formula & system & theory & min. d(C–Mo), adsorbate C to surface Mo [angstrom] \\
\hline
CH3 adsorbed on bare Mo(110) & coverage 0.89 per nm², intact & vdW-DF2 & 2.36 \\